First-principles data

HSE06+SOC predicts that hole carriers in alpha-SnO in P4/nmm, tetragonal has a thermopower S with 1e+18 carriers/cm³ at 300 K of 464 uV/K, a thermopower S with 1e+19 carriers/cm³ at 300 K of 367 uV/K, a thermopower S with 1e+20 carriers/cm³ at 300 K of 172 uV/K and a thermopower S with 1e+21 carriers/cm³ at 300 K of 32 uV/K.
HSE06 predicts that holes in Nd4O4Se3 in Amm2 has a thermopower S with 1e+18 carriers/cm³ at 300 K of 625 uV/K, a thermopower S with 1e+19 carriers/cm³ at 300 K of 427 uV/K, a thermopower S with 1e+20 carriers/cm³ at 300 K of 233 uV/K and a thermopower S with 1e+21 carriers/cm³ at 300 K of 66 uV/K.
r2SCAN+SOC gives electrons in Ag2CuSbS4 in I-42m (remark: The undoped crystal's own electrons and holes change the coefficient by 10 μV/K or more up to 10¹⁸ per cm³ at 300 K, up to 10¹⁹ at 600 K and up to 10²⁰ at 900 K, and the second set's often at heavier doping and lower temperature too. Those values hang on the gap, and on giving electrons and holes the same relaxation time. r2SCAN usually makes a gap too narrow. HSE06 gives these bands a gap of 0.68 eV) a thermopower S with 1e+18 carriers/cm³ at 300 K of -81 uV/K, a thermopower S with 1e+19 carriers/cm³ at 300 K of -75 uV/K and a thermopower S with 1e+20 carriers/cm³ at 300 K of -73 uV/K.
r2SCAN+SOC gives electrons as charge carriers in trigonal Mo2AlCsO8 in P-3m1, trigonal (remark: The electrons are so heavy that they may hop rather than move in bands, which the calculation assumes) a thermopower S with 1e+18 carriers/cm³ at 300 K of -747 uV/K, a thermopower S with 1e+19 carriers/cm³ at 300 K of -549 uV/K, a thermopower S with 1e+20 carriers/cm³ at 300 K of -352 uV/K and a thermopower S with 1e+21 carriers/cm³ at 300 K of -169 uV/K.
r2SCAN+SOC predicts that electrons as charge carriers in monoclinic ZnH2Se2O8 in P2_1/c, monoclinic has a thermopower S with 1e+18 carriers/cm³ at 300 K of -414 uV/K, a thermopower S with 1e+19 carriers/cm³ at 300 K of -223 uV/K and a thermopower S with 1e+20 carriers/cm³ at 300 K of -74 uV/K.
HSE06+SOC gives electrons as charge carriers in rhombohedral K3SbSe4 in R3c, rhombohedral a thermopower S with 1e+18 carriers/cm³ at 300 K of -442 uV/K, a thermopower S with 1e+19 carriers/cm³ at 300 K of -249 uV/K, a thermopower S with 1e+20 carriers/cm³ at 300 K of -91 uV/K and a thermopower S with 1e+21 carriers/cm³ at 300 K of -45 uV/K.
HSE06+SOC predicts that hole carriers in palmierite-type V2Sr3O8 has a thermopower S with 1e+18 carriers/cm³ at 300 K of 747 uV/K, a thermopower S with 1e+19 carriers/cm³ at 300 K of 549 uV/K, a thermopower S with 1e+20 carriers/cm³ at 300 K of 352 uV/K and a thermopower S with 1e+21 carriers/cm³ at 300 K of 167 uV/K.
HSE06+SOC gives hole carriers in rhombohedral Ba2NF in R-3m, rhombohedral a thermopower S with 1e+18 carriers/cm³ at 300 K of 787 uV/K, a thermopower S with 1e+19 carriers/cm³ at 300 K of 589 uV/K, a thermopower S with 1e+20 carriers/cm³ at 300 K of 391 uV/K and a thermopower S with 1e+21 carriers/cm³ at 300 K of 198 uV/K.
HSE06+SOC predicts that electrons as charge carriers in orthorhombic Mg2BaSe3 in Immm, orthorhombic has a thermopower S with 1e+18 carriers/cm³ at 300 K of -381 uV/K, a thermopower S with 1e+19 carriers/cm³ at 300 K of -192 uV/K and a thermopower S with 1e+20 carriers/cm³ at 300 K of -59 uV/K.
HSE06+SOC gives electrons as charge carriers in tetragonal Ca2GeSiN4 in I-4, tetragonal a thermopower S with 1e+18 carriers/cm³ at 300 K of -358 uV/K, a thermopower S with 1e+19 carriers/cm³ at 300 K of -172 uV/K, a thermopower S with 1e+20 carriers/cm³ at 300 K of -47 uV/K and a thermopower S with 1e+21 carriers/cm³ at 300 K of -70 uV/K.
r2SCAN+SOC predicts that hole carriers in rhombohedral Ta2Sr3O8 in R-3m, rhombohedral has a thermopower S with 1e+18 carriers/cm³ at 300 K of 772 uV/K, a thermopower S with 1e+19 carriers/cm³ at 300 K of 574 uV/K, a thermopower S with 1e+20 carriers/cm³ at 300 K of 375 uV/K and a thermopower S with 1e+21 carriers/cm³ at 300 K of 179 uV/K.
HSE06+SOC gives electrons as charge carriers in hexagonal Zn3Sr4F14 in P-62m, hexagonal a thermopower S with 1e+18 carriers/cm³ at 300 K of -418 uV/K, a thermopower S with 1e+19 carriers/cm³ at 300 K of -227 uV/K and a thermopower S with 1e+20 carriers/cm³ at 300 K of -76 uV/K.
r2SCAN+SOC gives electrons as charge carriers in orthorhombic Ba3ScCO3F7 in Cmcm, orthorhombic (remark: The electrons are so heavy that they may hop rather than move in bands, which the calculation assumes) a thermopower S with 1e+18 carriers/cm³ at 300 K of -791 uV/K, a thermopower S with 1e+19 carriers/cm³ at 300 K of -592 uV/K, a thermopower S with 1e+20 carriers/cm³ at 300 K of -394 uV/K and a thermopower S with 1e+21 carriers/cm³ at 300 K of -194 uV/K.
HSE06+SOC predicts that electrons as charge carriers in tetragonal NH4GaF4 in I4/mcm, tetragonal has a thermopower S with 1e+18 carriers/cm³ at 300 K of -409 uV/K, a thermopower S with 1e+19 carriers/cm³ at 300 K of -218 uV/K and a thermopower S with 1e+20 carriers/cm³ at 300 K of -71 uV/K.
r2SCAN+SOC gives electrons as charge carriers in trigonal WZrBaO6 in P-31c, trigonal a thermopower S with 1e+18 carriers/cm³ at 300 K of -718 uV/K, a thermopower S with 1e+19 carriers/cm³ at 300 K of -520 uV/K, a thermopower S with 1e+20 carriers/cm³ at 300 K of -322 uV/K and a thermopower S with 1e+21 carriers/cm³ at 300 K of -127 uV/K.
r2SCAN+SOC gives holes in clinopyroxene CaZnGe2O6 in C2/c (remark: The holes are so heavy that they may hop rather than move in bands, which the calculation assumes) a thermopower S with 1e+18 carriers/cm³ at 300 K of 738 uV/K, a thermopower S with 1e+19 carriers/cm³ at 300 K of 540 uV/K, a thermopower S with 1e+20 carriers/cm³ at 300 K of 344 uV/K and a thermopower S with 1e+21 carriers/cm³ at 300 K of 165 uV/K.
r2SCAN+SOC gives electrons as charge carriers in monoclinic SnZnAsP in Cc, monoclinic (remark: The undoped crystal's own electrons and holes change the coefficient by 10 μV/K or more up to 10¹⁸ per cm³ at 900 K, and the second set's often at heavier doping and lower temperature too. Those values hang on the gap, and on giving electrons and holes the same relaxation time. r2SCAN usually makes a gap too narrow. HSE06 gives these bands a gap of 1.14 eV) a thermopower S with 1e+18 carriers/cm³ at 300 K of -157 uV/K, a thermopower S with 1e+19 carriers/cm³ at 300 K of -51 uV/K and a thermopower S with 1e+20 carriers/cm³ at 300 K of -79 uV/K.
HSE06+SOC predicts that electrons as charge carriers in triclinic AgP15 in P-1, triclinic has a thermopower S with 1e+18 carriers/cm³ at 300 K of -502 uV/K, a thermopower S with 1e+19 carriers/cm³ at 300 K of -310 uV/K, a thermopower S with 1e+20 carriers/cm³ at 300 K of -160 uV/K and a thermopower S with 1e+21 carriers/cm³ at 300 K of -57 uV/K.
r2SCAN+SOC gives electrons in LaLuO3 in R-3 a thermopower S with 1e+18 carriers/cm³ at 300 K of -445 uV/K, a thermopower S with 1e+19 carriers/cm³ at 300 K of -252 uV/K, a thermopower S with 1e+20 carriers/cm³ at 300 K of -98 uV/K and a thermopower S with 1e+21 carriers/cm³ at 300 K of -74 uV/K.
r2SCAN+SOC predicts that hole carriers in orthorhombic SnCs2As2 in Ibam, orthorhombic (remark: The undoped crystal's own electrons and holes change the coefficient by 10 μV/K or more up to 10¹⁸ per cm³ at 900 K, and the second set's often at heavier doping and lower temperature too. Those values hang on the gap, and on giving electrons and holes the same relaxation time. r2SCAN usually makes a gap too narrow. HSE06 gives these bands a gap of 1.68 eV) has a thermopower S with 1e+18 carriers/cm³ at 300 K of 501 uV/K, a thermopower S with 1e+19 carriers/cm³ at 300 K of 305 uV/K, a thermopower S with 1e+20 carriers/cm³ at 300 K of 131 uV/K and a thermopower S with 1e+21 carriers/cm³ at 300 K of 52 uV/K.
r2SCAN+SOC gives hole carriers in rhombohedral NbLi7O6 in R3, rhombohedral a thermopower S with 1e+18 carriers/cm³ at 300 K of 618 uV/K, a thermopower S with 1e+19 carriers/cm³ at 300 K of 420 uV/K, a thermopower S with 1e+20 carriers/cm³ at 300 K of 232 uV/K and a thermopower S with 1e+21 carriers/cm³ at 300 K of 106 uV/K.
HSE06+SOC gives holes in Mg6HfO8 in Fm-3m a thermopower S with 1e+18 carriers/cm³ at 300 K of 784 uV/K, a thermopower S with 1e+19 carriers/cm³ at 300 K of 586 uV/K, a thermopower S with 1e+20 carriers/cm³ at 300 K of 387 uV/K and a thermopower S with 1e+21 carriers/cm³ at 300 K of 186 uV/K.
r2SCAN+SOC gives electrons in YAl3N4 in Cm a thermopower S with 1e+18 carriers/cm³ at 300 K of -335 uV/K, a thermopower S with 1e+19 carriers/cm³ at 300 K of -153 uV/K and a thermopower S with 1e+20 carriers/cm³ at 300 K of -42 uV/K.
r2SCAN+SOC gives holes in TaSe3 in P21/m (remark: The undoped crystal's own electrons and holes change the coefficient by 10 μV/K or more up to 10²⁰ per cm³ at 300 K, up to 10²¹ at 600 K and up to 10²¹ at 900 K, and the second set's often at heavier doping and lower temperature too. Those values hang on the overlap, and on giving electrons and holes the same relaxation time. r2SCAN can close a real gap. HSE06 gives these bands no gap) a thermopower S with 1e+18 carriers/cm³ at 300 K of 31 uV/K, a thermopower S with 1e+19 carriers/cm³ at 300 K of 32 uV/K, a thermopower S with 1e+20 carriers/cm³ at 300 K of 45 uV/K and a thermopower S with 1e+21 carriers/cm³ at 300 K of 36 uV/K.
r2SCAN+SOC predicts that hole carriers in monoclinic Hg3O2Cl2 in P2_1/c, monoclinic (remark: The undoped crystal's own electrons and holes change the coefficient by 10 μV/K or more up to 10¹⁹ per cm³ at 600 K and up to 10²⁰ at 900 K, and the second set's often at heavier doping and lower temperature too. Those values, of which some even have their sign reversed, hang on the gap, and on giving electrons and holes the same relaxation time. r2SCAN usually makes a gap too narrow. HSE06 gives these bands a gap of 1.29 eV) has a thermopower S with 1e+18 carriers/cm³ at 300 K of 677 uV/K, a thermopower S with 1e+19 carriers/cm³ at 300 K of 480 uV/K, a thermopower S with 1e+20 carriers/cm³ at 300 K of 286 uV/K and a thermopower S with 1e+21 carriers/cm³ at 300 K of 114 uV/K.
r2SCAN+SOC predicts that holes in LiHoS2 in R-3m has a thermopower S with 1e+18 carriers/cm³ at 300 K of 577 uV/K, a thermopower S with 1e+19 carriers/cm³ at 300 K of 378 uV/K, a thermopower S with 1e+20 carriers/cm³ at 300 K of 182 uV/K and a thermopower S with 1e+21 carriers/cm³ at 300 K of 54 uV/K.
r2SCAN+SOC gives hole carriers in triclinic RuP3 in P-1, triclinic (remark: The undoped crystal's own electrons and holes change the coefficient by 10 μV/K or more up to 10¹⁸ per cm³ at 900 K, and the second set's often at heavier doping and lower temperature too. Those values hang on the gap, and on giving electrons and holes the same relaxation time. r2SCAN usually makes a gap too narrow. HSE06 gives these bands a gap of 1.91 eV) a thermopower S with 1e+18 carriers/cm³ at 300 K of 600 uV/K, a thermopower S with 1e+19 carriers/cm³ at 300 K of 404 uV/K, a thermopower S with 1e+20 carriers/cm³ at 300 K of 223 uV/K and a thermopower S with 1e+21 carriers/cm³ at 300 K of 87 uV/K.
r2SCAN+SOC gives electrons as charge carriers in triclinic Sn2CaO5 in P-1, triclinic a thermopower S with 1e+18 carriers/cm³ at 300 K of -353 uV/K, a thermopower S with 1e+19 carriers/cm³ at 300 K of -168 uV/K and a thermopower S with 1e+20 carriers/cm³ at 300 K of -48 uV/K.
HSE06+SOC predicts that electrons as charge carriers in trigonal ZnCa3Ge5O14 in P321, trigonal has a thermopower S with 1e+18 carriers/cm³ at 300 K of -372 uV/K, a thermopower S with 1e+19 carriers/cm³ at 300 K of -185 uV/K and a thermopower S with 1e+20 carriers/cm³ at 300 K of -54 uV/K.
HSE06+SOC predicts that electrons as charge carriers in monoclinic In2Cu2Se3S in C2, monoclinic has a thermopower S with 1e+18 carriers/cm³ at 300 K of -205 uV/K, a thermopower S with 1e+19 carriers/cm³ at 300 K of -69 uV/K and a thermopower S with 1e+20 carriers/cm³ at 300 K of -22 uV/K.
r2SCAN+SOC gives hole carriers in orthorhombic Sn2BaIF5 in Pmma, orthorhombic a thermopower S with 1e+18 carriers/cm³ at 300 K of 526 uV/K, a thermopower S with 1e+19 carriers/cm³ at 300 K of 328 uV/K, a thermopower S with 1e+20 carriers/cm³ at 300 K of 136 uV/K and a thermopower S with 1e+21 carriers/cm³ at 300 K of 19 uV/K.
r2SCAN+SOC predicts that holes in Ga2SbP in P-4m2 (remark: The undoped crystal's own electrons and holes change the coefficient by 10 μV/K or more up to 10¹⁸ per cm³ at 600 K and up to 10¹⁹ at 900 K, and the second set's often at heavier doping and lower temperature too. Those values, of which some even have their sign reversed, hang on the gap, and on giving electrons and holes the same relaxation time. r2SCAN usually makes a gap too narrow. HSE06 gives these bands a gap of 0.68 eV) has a thermopower S with 1e+18 carriers/cm³ at 300 K of 291 uV/K, a thermopower S with 1e+19 carriers/cm³ at 300 K of 149 uV/K and a thermopower S with 1e+20 carriers/cm³ at 300 K of 82 uV/K.